Simulation summary

1. Si_Al defect 5.5 Å beneath the Al-terminated (110) surface of γ-TiAl, indices of the four-atom cell: BEEF-vdW on rescaled rev-vdW-DF2 geometries (remark: the same calculation in rev-vdW-DF2 missed its lab check on pure metals) E_sub (Si replacing Al, solid Si and Al as references) -0.32 eV
2. the gas-phase dissociative ionization e⁻ + Ta(NtBu)H2 → TaH2⁺ + NtBu + 2 e⁻: CCSD(T)//ωB97X-D3(BJ) (remark: not checked against measurements) 0 K thermochemical threshold energy 13.95 eV
3. Ti on the Hf sublattice at the 180° domain boundary on (010) in polar orthorhombic HfO2 (Pca2_1, No. 29), with the tetragonal pattern reversed and the polar layers in register, which is locally Pbca, charge 0, defect at (0, 0, 0) of the non-polar parent's cell, one defect per 53 Å² of wall: HSE06 on r2SCAN+rVV10 geometries (remark: not checked against measurements) E_b to the domain wall (positive if attractive) -0.003 eV, absolute energy difference between the two domains 0.000 eV
4. second transition state in the aqueous cleavage of the Si-O bond of Si(CH2NH2)(OH)2-OSiH3 (a cluster model of a low-k film or a silane's monolayer) by HF2⁻, 3 further explicit waters, etchant at 1 mol/L, associative path; at this point: Si-O breaks: B3LYP-D4/C-PCM length of the Si–O bond to the leaving group 2.390 Å, imaginary frequency (absolute value) 127 1/cm